{"compound": "low-density amorphous InGaZnO4 (5.24 g/cm³)", "system": "O atom (neighbours Ga at 1.96 Å (which has 5 O), Zn at 2.00 Å (4 O), In at 2.03 Å (5 O)), pristine structure from quench run 2, 1 eV line broadening, absolute energy scale set by the measured peak of ZnO", "method": "LAK with a full core hole on r²SCAN geometries", "remark": "not checked against measurements; a learned potential made the glass", "peak absorption cross section at the oxygen K edge (1st peak out of 3) [Mb]": 0.67, "O K-edge XANES peak height (absolute cross section, 2nd of 3 peaks) [Mb]": 0.73, "maximum cross-section of the 3rd of 3 peaks in the O K-edge absorption spectrum [Mb]": 0.79}